Computed values

DFT-r2SCAN predicts that La2Ru12As7 [P-6] has a V/N of 15.9 Å3/atom.

r2SCAN+rVV10 predicts that C15H18Cl2S2 [C2/c] has a V/N of 9.9 Å3/atom.

DFT-r2SCAN predicts that intermetallic SrMg6Ag2 [#123] has a V/N of 23.9 Å3/atom.

r2SCAN+U gives CuFeCm2O6 [P21/c] a V/N of 11.6 Å3/atom.

r2SCAN+rVV10 gives SrTeS3 [#33] a V/N of 26.7 Å3/atom.

DFT-r2SCAN gives the strontium copper zinc silicide Sr2CuZn4Si3 [#115] a V/N of 18.7 Å3/atom.

DFT-r2SCAN predicts that the barium rhodium oxide BaRhO2 [#63] has a V/N of 16.9 Å3/atom.

DFT-r2SCAN predicts that intermetallic Mg2Pd8Sn [#12] has a V/N of 15.6 Å3/atom.

DFT-r2SCAN gives Ba2UBe2P4 [C2/m] a V/N of 22.7 Å3/atom.

DFT-r2SCAN gives intermetallic ScAuGa2 [#63] a V/N of 17.6 Å3/atom.

DFT-r2SCAN predicts that Ce3NiPt2In3 [P-62m] has a V/N of 22.5 Å3/atom.

DFT-r2SCAN gives intermetallic Sc2PdPt9 [#123] a V/N of 15.6 Å3/atom.